r2SCAN meta-GGA run on orthorhombic AgSr2N (No. 63) finished: total magnetic moment per atom = 0.0 μB/atom
r2SCAN meta-GGA run on orthorhombic Ti2LuLiO6 (No. 62) finished: density ρ = 6.17 g cm⁻³, cohesive energy per atom = 6.58 eV atom⁻¹